Computed values

An O atom (neighbours In at 2.11 Å (which has 5 O), In at 2.14 Å (5 O), In at 2.25 Å (5 O), In at 2.55 Å (5 O); 2.35 Å from the defect) at an O vacancy (charge +2; the missing O was bonded to 3 In; nearest metals In at 2.2 Å, In at 2.3 Å, In at 2.4 Å, Ga at 3.6 Å and Ga at 3.8 Å) in non-crystalline In-Ga oxide of metal composition In:Ga = 3:1 was studied in r2SCAN with half a core hole (remark: such values missed their lab check; a learned potential made the glass; includes a lasting rearrangement of the glass), where its shift of the onset of the O K-edge absorption (relative to the same atom without the defect) equals -0.06 eV and its shift of the centroid of the O K-edge absorption (relative to the same atom without the defect) equals -0.21 eV.
Within LAK with a full core hole on r2SCAN geometries, an O atom (of a hydroxyl; neighbours Ga at 1.92 Å (which has 4 O), Ga at 1.95 Å (5 O); H at 0.993 Å; 0.99 Å from the defect) at interstitial H (charge +1; as a hydroxyl; nearest metals Ga at 2.3 Å, Ga at 2.4 Å, Ga at 2.7 Å, Ga at 2.9 Å and Ga at 3.0 Å) in non-crystalline Ga-Zn oxide of metal composition Ga:Zn = 5:1 (remark: such values missed their lab check; a learned potential made the glass) is found to have a shift of the onset of the O K-edge absorption (relative to the same atom without the defect) of 1.82 eV and a shift of the centroid of the O K-edge absorption (relative to the same atom without the defect) of 1.06 eV.
An O atom (of a hydroxyl; neighbours Zn at 1.98 Å (which has 4 O), In at 2.15 Å (5 O), In at 2.49 Å (6 O); H at 1.020 Å; 1.02 Å from the defect) at interstitial H (charge +1; as a hydroxyl; nearest metals Zn at 2.3 Å, Ga at 2.5 Å, In at 2.6 Å, Zn at 2.8 Å and In at 2.9 Å) in low-density amorphous InGaZnO₄ (5.53 g/cm³) was studied in r2SCAN with half a core hole (remark: such values missed their lab check; a learned potential made the glass), where its shift of the onset of the O K-edge absorption (relative to the same atom without the defect) equals 1.93 eV and its shift of the centroid of the O K-edge absorption (relative to the same atom without the defect) equals 1.46 eV.
An O atom (neighbours Ga at 1.85 Å (which has 4 O), Ga at 1.86 Å (5 O), Zn at 2.00 Å (4 O); 1.65 Å from the defect) at an O vacancy (charge +2; the missing O was bonded to 2 Ga and 1 Zn; nearest metals Zn at 1.8 Å, Ga at 2.0 Å, Ga at 2.4 Å, Ga at 3.0 Å and Zn at 3.2 Å) in amorphous Ga-Zn oxide (Ga:Zn = 1:1) was studied in r2SCAN with half a core hole (remark: such values missed their lab check; a learned potential made the glass), where its shift of the onset of the O K-edge absorption (relative to the same atom without the defect) equals 0.12 eV and its shift of the centroid of the O K-edge absorption (relative to the same atom without the defect) equals 0.00 eV.
Within r2SCAN with half a core hole, an O atom (neighbours Ga at 1.85 Å (which has 4 O), Zn at 1.91 Å (4 O), In at 2.23 Å (5 O), In at 2.24 Å (6 O); 3.13 Å from the defect) at an O vacancy (charge +2; the missing O was bonded to 1 In and 2 Ga; nearest metals Ga at 1.7 Å, Ga at 2.2 Å, In at 2.3 Å, Zn at 3.1 Å and In at 3.3 Å) in amorphous 2:1:1 indium-gallium-zinc oxide (remark: such values missed their lab check; a learned potential made the glass; includes a lasting rearrangement of the glass) is found to have a shift of the onset of the O K-edge absorption (relative to the same atom without the defect) of 0.28 eV and a shift of the centroid of the O K-edge absorption (relative to the same atom without the defect) of 0.03 eV.
An O atom (of a hydroxyl; neighbours Zn at 1.99 Å (which has 4 O), Zn at 2.00 Å (4 O), Zn at 2.15 Å (4 O); H at 0.987 Å; 0.99 Å from the defect) at interstitial H (charge +1; as a hydroxyl; nearest metals Zn at 2.3 Å, Zn at 2.5 Å, Zn at 2.5 Å, In at 2.6 Å and Zn at 2.7 Å) in non-crystalline In-Zn oxide of metal composition In:Zn = 1:2 was studied in r2SCAN with a full core hole (remark: such values missed their lab check; a learned potential made the glass), where its shift of the onset of the O K-edge absorption (relative to the same atom without the defect) equals 2.05 eV and its shift of the centroid of the O K-edge absorption (relative to the same atom without the defect) equals 1.11 eV.
Within r2SCAN with half a core hole, an O atom (of a hydroxyl; neighbours In at 2.21 Å (which has 5 O), In at 2.25 Å (6 O), In at 2.45 Å (6 O); H at 0.975 Å; 0.98 Å from the defect) at interstitial H (charge +1; as a hydroxyl; nearest metals In at 2.6 Å, In at 2.6 Å, In at 2.6 Å, In at 2.7 Å and Zn at 2.8 Å) in non-crystalline In-Zn oxide of metal composition In:Zn = 2:1 (remark: such values missed their lab check; a learned potential made the glass; includes a lasting rearrangement of the glass) is found to have a shift of the onset of the O K-edge absorption (relative to the same atom without the defect) of 2.04 eV and a shift of the centroid of the O K-edge absorption (relative to the same atom without the defect) of 1.27 eV.
Within r2SCAN with half a core hole, an O atom (neighbours Ga at 1.88 Å (which has 4 O), Ga at 1.90 Å (4 O), Ga at 1.91 Å (4 O); 2.08 Å from the defect) at an O vacancy (charge +2; the missing O was bonded to 3 Ga; nearest metals Ga at 2.0 Å, Ga at 2.1 Å, Ga at 2.2 Å, In at 3.2 Å and Ga at 3.7 Å) in amorphous In-Ga oxide (In:Ga = 1:2) (remark: such values missed their lab check; a learned potential made the glass; includes a lasting rearrangement of the glass) is found to have a shift of the onset of the O K-edge absorption (relative to the same atom without the defect) of 0.39 eV and a shift of the centroid of the O K-edge absorption (relative to the same atom without the defect) of 0.06 eV.
An O atom (neighbours Ga at 1.94 Å (which has 3 O), Ga at 1.94 Å (5 O), In at 2.12 Å (6 O); 3.54 Å from the defect) at an O vacancy (charge 0; the missing O was bonded to 3 Ga; nearest metals Ga at 1.9 Å, Ga at 2.2 Å, Ga at 2.4 Å, Ga at 2.6 Å and Ga at 3.9 Å) in non-crystalline In-Ga oxide of metal composition In:Ga = 1:5 was studied in LAK with a full core hole on r2SCAN geometries (remark: such values missed their lab check; a learned potential made the glass), where its shift of the onset of the O K-edge absorption (relative to the same atom without the defect) equals -0.20 eV and its shift of the centroid of the O K-edge absorption (relative to the same atom without the defect) equals 0.08 eV.